First-principles data

| compound | space group | theory | result |
|---|---|---|---|
| ZrRuAl | Cmcm | GGA-PBEsol | formation energy -0.62 eV per atom |
| Mg3HgTe4 | P-43m | evGW0@r2SCAN | calculated E_g 2.39 eV |
| tetragonal MgZnO2 | P4/mmm | r²SCAN | a-axis lattice constant 3.001 Å; cell parameter along the c axis 4.234 Å; crystallographic density D_x 5.300 g/cm³; avg. NN distance r_NN 2.117 Å; minimum nearest-neighbour distance for Zn 2.117 Å |
| orthorhombic CuTe2 | Pnnm | HSE | DOS near E_F (about ±0.2 eV) 0.445 states/eV per atom |